## Ir(111) slab with a SiF adsorbate layer, surface cell area 1.03 nm²
rev-vdW-DF2 results
remark: at best metastable in rev-vdW-DF2; lies above a mixture of thinner and denser layers in rev-vdW-DF2
Ē_f per adsorbate (θ = 13.6 nm⁻², zero of energy: HF(g), SiH4(g), H2(g)): -1.98 eV

## an adlayer of Me-amd on Ru(10-15), 1.35 nm² cell, Me-amd: N,N'-dimethylacetamidinate
optB88-vdW//rev-vdW-DF2 results
remark: not checked against measurements; a forced packing, past saturation
Ē_f per adsorbate (θ = 4.4 nm⁻², zero of energy: CH4(g), NH3(g), H2(g)): 3.16 eV
Ē_f per adsorbate (θ = 5.2 nm⁻², zero of energy: CH4(g), NH3(g), H2(g)): 4.05 eV

## NH2 adlayer/C49-TiSi2(021) (Si-terminated, a < c < b), surface cell area 1.36 nm²
r2SCAN+rVV10//rev-vdW-DF2 results
remark: not checked against measurements; the surface itself rearranges
adsorbate formation energy averaged over the layer, 11.1 nm⁻², with chemical potentials set by NH3(g) and H2(g): -0.71 eV
adsorbate formation energy averaged over the layer, 11.8 nm⁻², with chemical potentials set by NH3(g) and H2(g): -0.65 eV
adsorbate formation energy averaged over the layer, 12.5 nm⁻², with chemical potentials set by NH3(g) and H2(g): -0.56 eV
adsorbate formation energy averaged over the layer, 14.7 nm⁻², with chemical potentials set by NH3(g) and H2(g): -0.38 eV

## an adlayer of atomic C on Si-terminated CoSi2(111), 1.12 nm² cell
optB88-vdW//rev-vdW-DF2 results
remark: not checked against measurements; the surface itself rearranges; lies above a mixture of thinner and denser layers in rev-vdW-DF2
adsorbate formation energy averaged over the layer, 3.6 nm⁻², with chemical potentials set by CH4(g) and H2(g): 2.66 eV
adsorbate formation energy averaged over the layer, 5.4 nm⁻², with chemical potentials set by CH4(g) and H2(g): 2.66 eV
adsorbate formation energy averaged over the layer, 8.1 nm⁻², with chemical potentials set by CH4(g) and H2(g): 2.55 eV

## an adlayer of atomic C on Si-terminated tetragonal WSi2(112), 1.24 nm² cell
RPBE//rev-vdW-DF2 results
remark: not checked against measurements
adsorbate formation energy averaged over the layer, 0.8 nm⁻², with chemical potentials set by CH4(g) and H2(g): 2.46 eV

## Mo(321) slab with a CH adsorbate layer, surface cell area 1.11 nm²
optB88-vdW//rev-vdW-DF2 results
adsorbate formation energy averaged over the layer, 0.9 nm⁻², with chemical potentials set by CH4(g) and H2(g): 0.47 eV
adsorbate formation energy averaged over the layer, 3.6 nm⁻², with chemical potentials set by CH4(g) and H2(g): 0.41 eV
adsorbate formation energy averaged over the layer, 5.4 nm⁻², with chemical potentials set by CH4(g) and H2(g): 0.39 eV
adsorbate formation energy averaged over the layer, 7.2 nm⁻², with chemical potentials set by CH4(g) and H2(g): 0.46 eV